First-principles data

Compound & Symmetry & System & Method & Surface energy [J/m²] \\
\hline
Ba$_{3}$IrAu & P2$_{1}$/m & (101) surface plane & r2SCAN & 0.30 \\
ordered Mg$_{0.875}$Zn$_{0.125}$Ga$_{2}$SiAs$_{4}$ & I$\bar{4}$2m & (110) surface plane & r2SCAN & 0.72 \\
LaGaTe$_{2}$ & P2$_{1}$/m & (011) surface plane & r2SCAN+rVV10 & 0.56 \\
Fe$_{4}$CoAl$_{2}$ & R$\bar{3}$m & (10$\bar{1}$7) surface plane & r2SCAN & 2.24 \\
TaNi$_{6}$Ga & P4/mmm & (111) surface plane, nonmagnetic calculation & PBEsol & 2.67 \\
LiTiIrAl & F$\bar{4}$3m & (111) surface plane & r2SCAN & 1.60 \\
ordered Ag$_{2}$MgGe$_{0.875}$Si$_{0.125}$O$_{4}$ & I$\bar{4}$ & (112) surface plane & r2SCAN & 0.94 \\
Ti4ZnAl11 & P4/mmm & (114) surface & r2SCAN & 1.23 \\
monoclinic nickel diphosphide & - & (100) surface plane, nonmagnetic calculation & r2SCAN & 0.94 \\
NiRhSn$_{4}$ & I422 & (101) surface plane, nonmagnetic calculation & r2SCAN & 0.67 \\
BaMg$_{11}$ & I4$_{1}$/amd & (312) surface plane & r2SCAN & 0.78 \\
Na$_{3}$GeTe$_{3}$ & P2$_{1}$/c & (011) surface plane & r2SCAN+rVV10 & 0.30 \\
Tm$_{3}$Mg$_{2}$Al & P$\bar{3}$m1 & (01$\bar{1}$1) surface plane & r2SCAN & 1.26 \\
Cu$_{3}$FeSe$_{4}$ & P$\bar{4}$3m & (211) surface plane & r2SCAN & 0.49 \\
TiMnFe$_{4}$ & F$\bar{4}$3m & (331) surface plane & r2SCAN & 2.47 \\
Ir3Sn7 & Im-3m & (110) surface & r2SCAN & 0.84 \\